Computed values

At the DD-RSH-CAM level, KLa$_2$TaO$_6$ [C2/m] shows a calculated maximum bandgap in the neighbourhood of the Fermi energy of 6.909 eV and a calculated energy gap between occupied and unoccupied states of 6.909 eV. At the r2SCAN level, a neutral Xe interstitial in CsCaN3O6 [R3] (44-atom cell) shows a displacement d$_{max}$ of the most displaced host atom of 2.426 Å.